With r2SCAN, we obtain for V2SnC MAX phase (remark: the magnetic order is undecided) a net moment of 0.0 μB per atom.